Computed values

According to RPBE//r2SCAN+rVV10, the reaction O-AlEt2* → O-Al(CH2CH2)* + C2H6 (hydrogen transfer between ligands; following O-H* + AlEt3 → O-AlEt2* + C2H6; the grafted Al is bonded to one O and one OH of the surface) on α-cristobalite SiO2(101) with 4.9 single silanols per nm² (1.63 nm² cell) (remark: not checked against measurements; a lower path may exist) has an activation barrier of 2.99 eV and a reverse barrier (from the adsorbed products) of 1.58 eV. According to HSE06-D3(BJ)//r2SCAN+rVV10 with a ωB97M-V cluster correction, the etch step (*Si)(*SiH)2SiH + HF(g) + H2O(g) → (*Si)(*SiH)2SiF + H2(g) + H2O(g) (HF replacing H, with H2O as the proton's relay) on H-terminated Si(110) (one H per surface Si atom) (1.25 nm² slab model) (remark: r2SCAN+rVV10 missed its lab check on barriers) has an activation barrier (from the adsorbed state) of 1.45 eV, a transition-state energy (relative to the separated reactants) of 0.81 eV and a reverse barrier (from the adsorbed products) of 2.03 eV.